Simulation summary

When a two-dimensional crystal of S6Ta2V is calculated with PBE, the WF is 5.89 eV.
When Pd2Se3Te in P2_1, No. 4 is calculated with PBEsol, the volume is 20.4 Å³ per atom.